Calculated properties

Pt; HSE; density of states N(E) averaged over approximately EF ± 0.4 eV: 1.239 states/eV per atom
ScTaRuIr (F-43m), neutral Ru-on-Sc antisite, 32-atom cell; GGA-PBEsol; density of states N(E) averaged over approximately EF ± 0.4 eV: 0.689 states/eV per atom
AsP2S6 (P-31m); rev-vdW-DF2; density of states N(E) averaged over approximately EF ± 0.4 eV: 0.351 states/eV per atom; Hill-averaged shear modulus GH: 19.60 GPa; Hill-averaged Young's modulus: 50.58 GPa; max. Γ phonon freq. (computed cell): 472.4 cm^-1; alloy formation enthalpy from the P-3m1 parent compounds AsS2 and PS2: -13.40 meV/atom; ν (Hill average): 0.290
Ag5Al7 (P2/m), Sn_Al (next to 7 Ag and 5 Al), site fraction 1/14; LDA; density of states N(E) averaged over approximately EF ± 0.4 eV: 0.325 states/eV per atom
Zr3Pd5 (P4/mmm); HSE; density of states N(E) averaged over approximately EF ± 0.4 eV: 0.422 states/eV per atom
Mn2B (I4/mcm), C_B, site fraction 1/8; LDA; density of states N(E) averaged over approximately EF ± 0.4 eV: 1.033 states/eV per atom
Nb2GaC MAX phase, Si_Ga, site fraction 1/8; MGGAC; density of states N(E) averaged over approximately EF ± 0.4 eV: 0.383 states/eV per atom
CoAg2Cu (P3m1); r²SCAN; density of states N(E) averaged over approximately EF ± 0.4 eV: 0.480 states/eV per atom; near-EF spin polarization: -45.04 %; highest spin moment of any atom: 2.056 μ_B
K8Na3Tl13 (R-3m), K_i^×, supercell size: 24 atoms; HSE (remark: doubtful: the average over energy may be far from the value at the Fermi level itself, and can even change the other way); density of states N(E) averaged over approximately EF ± 0.4 eV: 0.257 states/eV per atom
LaPd4Al (Cmmm), Vac_La^×, supercell size: 36 atoms; r2SCAN+SOC; density of states N(E) averaged over approximately EF ± 0.4 eV: 0.343 states/eV per atom
Ba3Cr2O8 (R-3m), W_Cr, site fraction 1/4; r²SCAN; density of states N(E) averaged over approximately EF ± 0.4 eV: 0.296 states/eV per atom; near-EF spin polarization: 100 %; net magnetic moment of the simulation cell (spin only): 4 μ_B; highest spin moment of any atom: 1.335 μ_B
Sc5ZrRu6 (C2/m), Ta_Sc (site 3 of 3), site fraction 1/10; LDA; density of states N(E) averaged over approximately EF ± 0.4 eV: 0.731 states/eV per atom
MgLaGa2Al (I-4m2); TM; density of states N(E) averaged over approximately EF ± 0.4 eV: 0.430 states/eV per atom
gersdorffite (NiAsS) (P2_13), Vac_S^×, supercell size: 24 atoms; HISS; density of states N(E) averaged over approximately EF ± 0.4 eV: 0.377 states/eV per atom
RuRh2Al3 (P4/mmm), neutral Rh-on-Ru antisite, 24-atom cell; OFR2; density of states N(E) averaged over approximately EF ± 0.4 eV: 0.238 states/eV per atom
FeCo2PtNi4 (P4mm), Fe_Co^×, supercell size: 32 atoms; GGA-PBEsol; density of states N(E) averaged over approximately EF ± 0.4 eV: 1.084 states/eV per atom; near-EF spin polarization: -45.15 %; net magnetic moment of the simulation cell (spin only): 36.53 μ_B; highest spin moment of any atom: 2.742 μ_B
Ti2WNi (Fm-3m), Zr substituting for Ti, 1 in 16; HSE; density of states N(E) averaged over approximately EF ± 0.4 eV: 0.416 states/eV per atom
Nb5WC3 (P3m1), Cr_W, site fraction 1/4; BEEF-vdW; density of states N(E) averaged over approximately EF ± 0.4 eV: 0.473 states/eV per atom
La6TaO12 (R-3); HSE; density of states N(E) averaged over approximately EF ± 0.4 eV: 0.722 states/eV per atom
BaCa2Ag3O6 (C2/m); r²SCAN; density of states N(E) averaged over approximately EF ± 0.4 eV: 0.154 states/eV per atom
HfAgZn14 (Amm2), Vac_Zn^× (next to 14 Zn), supercell size: 32 atoms; optB88-vdW; density of states N(E) averaged over approximately EF ± 0.4 eV: 0.299 states/eV per atom
Mg4Zn3 (R-3), B_i^×, supercell size: 28 atoms; LDA; density of states N(E) averaged over approximately EF ± 0.4 eV: 0.314 states/eV per atom
TaNbFe2B2 (Amm2), Cu substituting for Fe (next to 1 B, 4 Fe, 1 Nb and 4 Ta), 1 in 10; HSE; density of states N(E) averaged over approximately EF ± 0.4 eV: 0.241 states/eV per atom; near-EF spin polarization: -14.53 %; net magnetic moment of the simulation cell (spin only): 20.55 μ_B; highest spin moment of any atom: 3.025 μ_B
Sc6NiZn5 (Cmmm), Vac_Sc^× (next to 1 Ni, 6 Sc and 7 Zn), supercell size: 36 atoms; r²SCAN; density of states N(E) averaged over approximately EF ± 0.4 eV: 0.689 states/eV per atom
Sn2GeSi (Cm), neutral Si vacancy (site 3 of 3), 24-atom cell; HISS; density of states N(E) averaged over approximately EF ± 0.4 eV: 0.138 states/eV per atom
Hf2ZrCo4Si4 (Immm), H_i^×, supercell size: 33 atoms; HSE; density of states N(E) averaged over approximately EF ± 0.4 eV: 0.390 states/eV per atom
Zr5AlSn3 (P6_3/mcm), Si_Al, site fraction 1/4; GGA-PBEsol; density of states N(E) averaged over approximately EF ± 0.4 eV: 0.638 states/eV per atom
Hf3Zr4TiN8 (Cm), N_i^×, supercell size: 48 atoms; GGA-PBEsol; density of states N(E) averaged over approximately EF ± 0.4 eV: 0.312 states/eV per atom
Hf2Se3 (P-31c); vdW-DF-C09; density of states N(E) averaged over approximately EF ± 0.4 eV: 0.419 states/eV per atom
W13Cr3 (Amm2), Ti_W (site 2 of 7), site fraction 1/26; HSE; density of states N(E) averaged over approximately EF ± 0.4 eV: 0.333 states/eV per atom
CoPtNi2 (I4/mmm), Cu substituting for Co, 1 in 8; HISS (remark: doubtful: the cell isn't fully relaxed); density of states N(E) averaged over approximately EF ± 0.4 eV: 0.238 states/eV per atom; near-EF spin polarization: -19.84 %; net magnetic moment of the simulation cell (spin only): 32.7 μ_B; highest spin moment of any atom: 2.605 μ_B
CdSn3Te4 (P4/mmm); HSE; density of states N(E) averaged over approximately EF ± 0.4 eV: 0.152 states/eV per atom